1. In7P3As3Sb [Imm2, No. 44], S incorporated on the P sublattice (site 2 of 3), 1 of 6 replaced: vdW-DF-C09 calculated gap between the highest occupied and lowest unoccupied levels 0.000 eV
2. Hg3Cd3S5Te [P3m1, No. 156], Al incorporated on the Hg sublattice (site 3 of 3), 1 of 9 replaced: DFT (PBEsol) calculated gap between the highest occupied and lowest unoccupied levels 0.000 eV
3. AlGa6As5Sb2 [P1, No. 1], Te incorporated on the Sb sublattice (next to 3 Al and 1 Ga), 1 of 6 replaced: r2SCAN meta-GGA calculated gap between the highest occupied and lowest unoccupied levels 0.000 eV
4. Ge11Si [R3], neutral Ge vacancy (site 4 of 7), 48-atom cell: DFT (PBEsol) calculated gap between the highest occupied and lowest unoccupied levels 0.000 eV
5. Ge6SSe3Te2 [P1, No. 1], neutral interstitial S, 36-atom supercell: DFT (PBEsol) calculated gap between the highest occupied and lowest unoccupied levels 0.193 eV
6. Al3In3N4P2 [P1, No. 1]: HSEsol calculated gap between the highest occupied and lowest unoccupied levels 0.065 eV
7. AcNa2SbTe4 [P2/m, No. 10], Bi incorporated on the Te sublattice (next to 2 Ac, 3 Na and 1 Sb), 1 of 16 replaced: HSE06 hybrid DFT calculated gap between the highest occupied and lowest unoccupied levels 0.000 eV
8. Na2Cu3Ge4O12 [P-1], Sb substituting for Ge (5-fold site), 1 in 8: DFT (PBEsol) (remark: not the ground state) calculated gap between the highest occupied and lowest unoccupied levels 0.000 eV
9. BiCu2AgF8 [I422, No. 97]: HSE06 hybrid DFT calculated gap between the highest occupied and lowest unoccupied levels 3.661 eV, maximum local spin moment 0.823 Bohr magnetons
10. ZrIn2Se3 [P2_1/m, No. 11]: optB88-vdW calculated gap between the highest occupied and lowest unoccupied levels 0.028 eV
11. roquesite (copper indium sulfide), Pd incorporated on the In sublattice, 1 of 8 replaced: r2SCAN meta-GGA calculated gap between the highest occupied and lowest unoccupied levels 0.000 eV
12. NiRhF6 [R-3], neutral F vacancy, 32-atom cell: HSE06 hybrid DFT calculated gap between the highest occupied and lowest unoccupied levels 0.626 eV, net spin magnetization integrated over the cell 11 Bohr magnetons, maximum local spin moment 1.791 Bohr magnetons
13. Bi2Ca2RbCs [P4mm, No. 99], neutral interstitial Bi, 24-atom supercell: MS0 calculated gap between the highest occupied and lowest unoccupied levels 0.000 eV
14. SnCd7S2Se6 [Cm, No. 8], neutral Se vacancy (site 6 of 6), 32-atom supercell: HSE06 hybrid DFT calculated gap between the highest occupied and lowest unoccupied levels 0.000 eV
15. double perovskite NiMnSc2O6, neutral Mn vacancy, 40-atom supercell: r²SCAN+rVV10 (remark: not the ground state) calculated gap between the highest occupied and lowest unoccupied levels 0.000 eV
16. SC16 GaAs [Pa-3], Li substituting for Ga, 1 in 32: rev-vdW-DF2 calculated gap between the highest occupied and lowest unoccupied levels 0.000 eV